With r²SCAN+U, we obtain for trigonal KUPuCl₆ [P3̄1c] an unsigned quadrupole coupling constant (QCC) of Cl of 6.37 MHz and a highest ν_NQR(Cl) of 3.24 MHz.

With r2SCAN, we obtain for Sr2AlGe [P21/m] an unsigned quadrupole coupling constant (QCC) of Ge of 3.30 MHz and a highest ν_NQR(Ge) of 0.504 MHz.

With r2SCAN, we obtain for La2CoCu [P21/m] an unsigned quadrupole coupling constant (QCC) of Cu of 33.0 MHz and a highest ν_NQR(Cu) of 16.5 MHz.

With r2SCAN, we obtain for La2CuZnSi2 [P-6m2] an unsigned quadrupole coupling constant (QCC) of Cu of 43.6 MHz, a highest ν_NQR(Cu) of 21.8 MHz, an EFG Vzz (Zn) of 4.88 ×10²¹ V/m², an electric field gradient asymmetry η at the zinc nucleus of 0.00, an unsigned quadrupole coupling constant (QCC) of Zn of 14.4 MHz and a highest ν_NQR(Zn) of 4.32 MHz.

Calculations on GeNb2O6 [C2/c] with r2SCAN yield an unsigned quadrupole coupling constant (QCC) of Nb of 43.7 MHz and a highest ν_NQR(Nb) of 7.26 MHz.

With r2SCAN, we obtain for Li3GdAs2 [P-3m1] an unsigned quadrupole coupling constant (QCC) of As of 7.15 MHz and a highest ν_NQR(As) of 3.58 MHz.

With r²SCAN+rVV10, we obtain for orthorhombic K₂NaLiI₄ [Imma] an unsigned quadrupole coupling constant (QCC) of Li of 0.016 MHz and a highest ν_NQR(Li) of 0.008 MHz.

Calculations on tetragonal CuHfF₆ [I4/mmm] with r²SCAN+U yield an unsigned quadrupole coupling constant (QCC) of Hf of 1025 MHz and a highest ν_NQR(Hf) of 220 MHz.